Computed values

Sr$_{2}$CaSn$_{6}$ (space group C2/m) by r2SCAN meta-GGA -> reflectance (450 nm) 57 %, reflectance (550 nm) 59 %, reflectance (633 nm) 58 %, reflectance (650 nm) 58 %
Ca$_{3}$AgZn (space group P2$_{1}$/m) by r2SCAN meta-GGA -> reflectance (450 nm) 66 %, reflectance (550 nm) 75 %, reflectance (633 nm) 75 %, reflectance (650 nm) 76 %
Ti3InCN (space group P-3m1) by r2SCAN meta-GGA -> reflectance (450 nm) 51 %, reflectance (550 nm) 51 %, reflectance (633 nm) 53 %, reflectance (650 nm) 52 %
Ti4CuAu3 (space group P4mm) by r2SCAN meta-GGA -> reflectance (450 nm) 45 %, reflectance (550 nm) 60 %, reflectance (633 nm) 58 %, reflectance (650 nm) 57 %